Computed values

At the DFT-PBEsol level, VTaC2 in No. 166 shows a ρ of 10.74 g/cm3, an E_hull (compound itself excluded from the hull) of 67 meV/atom and a total density of states (TDOS) at EF of 0.39 per eV per atom.
According to DFT-r2SCAN, Os2Mn3Si in No. 71 has a ρ of 12.13 g/cm3, an E_hull (compound itself excluded from the hull) of 16 meV/atom, a cohesive energy of 5.30 eV atom⁻¹ and a total density of states (TDOS) at EF of 0.38 per eV per atom.
According to r²SCAN+rVV10, Na4Sn3GeP4 in P3m1 has a ρ of 3.66 g/cm3 and a cohesive energy of 3.13 eV atom⁻¹.
At the DFT-r2SCAN level, AlGaIn2N4 in No. 82 shows a ρ of 6.10 g/cm3 and a cohesive energy of 4.38 eV atom⁻¹.
According to r²SCAN+rVV10, Y3Sr2O3N2 in No. 139 has a ρ of 5.65 g/cm3, an E_hull (compound itself excluded from the hull) of 92 meV/atom, a cohesive energy of 6.14 eV atom⁻¹ and a total density of states (TDOS) at EF of 0.14 per eV per atom.
According to DFT-r2SCAN, AlHfF7 in P21/c has a ρ of 5.45 g/cm3, an E_hull (compound itself excluded from the hull) of 6 meV/atom and a cohesive energy of 5.77 eV atom⁻¹.
According to r²SCAN+rVV10, bismuth(III) telluride in No. 12 has a ρ of 7.67 g/cm3, an E_hull (compound itself excluded from the hull) of 66 meV/atom and a cohesive energy of 2.72 eV atom⁻¹. Experimentally, Bi2Te3 (R-3m) has a cohesive energy of 2.34 eV per atom (heats of formation). Experimentally, Bi2Te3 (tellurobismuthite, R-3m) has a density of 7.74 g/cm³.
At the DFT-r2SCAN level, AlOs3Si2 in No. 164 shows a ρ of 14.11 g/cm3, an E_hull (compound itself excluded from the hull) of 2 meV/atom, a cohesive energy of 6.64 eV atom⁻¹ and a total density of states (TDOS) at EF of 0.33 per eV per atom.
At the r²SCAN+rVV10 level, Sr3N8 in No. 123 shows a ρ of 3.44 g/cm3, an E_hull (compound itself excluded from the hull) of 73 meV/atom and a cohesive energy of 4.55 eV atom⁻¹.
According to DFT-r2SCAN, Mg2Ti6C7 in Fm-3m has a ρ of 4.16 g/cm3, an E_hull (compound itself excluded from the hull) of 524 meV/atom, a cohesive energy of 5.92 eV atom⁻¹ and a total density of states (TDOS) at EF of 0.52 per eV per atom.
At the DFT-r2SCAN level, AgCo3GeO8 in R-3m shows a ρ of 5.18 g/cm3, an E_hull (compound itself excluded from the hull) of 73 meV/atom, a cohesive energy of 4.53 eV atom⁻¹ and a total density of states (TDOS) at EF of 0.30 per eV per atom.
At the r²SCAN+rVV10 level, Hg2MgCs2S4 in No. 72 shows a ρ of 5.32 g/cm3, an E_hull (compound itself excluded from the hull) of -10 meV/atom and a cohesive energy of 2.96 eV atom⁻¹.